compound; space group; system; theory; remark; lattice constant a [Å]; lattice constant b [Å]; lattice constant c [Å]; mean distance from the doped site to its 3 nearest neighbours [Å]; change in volume per atom [%]
MnCO3; P2/c, No. 13; B atom occupying a C lattice site (BC), 1 of 6 replaced; r²SCAN; not the ground state; 3.778; 4.782; 6.017; 1.377; -1.901